First-principles data

transition-state theory on optB88-vdW//r²SCAN+rVV10 gives the reaction HfCl4 → HfCl3* + Cl* at a full inhibitor layer of phenylphosphonic acid (bound by PhPO3H2 + OH* → PC6H5O3* + H* + H2O; 3.3 per nm²), less one molecule per cell, on amorphous HfO2 with 6.7 OH per nm² (1.19 nm² cell, gas at 10 Pa) (remark: not checked against measurements; one patch of a glass that a learned potential made; with estimated vibrations) a lg(k/s⁻¹) for the reaction starting from the adsorbed state, 250 °C of 2.8.

transition-state theory on optB88-vdW//r²SCAN+rVV10 predicts that the reaction O-H* + AlH3(NMe3) → O-AlH2(NMe3)* + H2 (AlH3(NMe3) = trihydrido(trimethylamine)aluminium) at a full inhibitor layer of (dimethylamino)trimethylsilane (bound by SiMe3(NMe2) + H* → SiC3H9* + C2H7N; 0.7 per nm²) on methylated a-SiO2 slab modeling SiOCH, bearing 2.8 Si-CH3 groups and 1.4 OH groups per nm² (1.45 nm² periodic slab, gas held at 10 Pa) (remark: not checked against measurements; one patch of a glass that a learned potential made; the slab may have a lower form; with estimated vibrations) has a lg(k/s⁻¹) for the reaction starting from the adsorbed state, 250 °C of -2.2.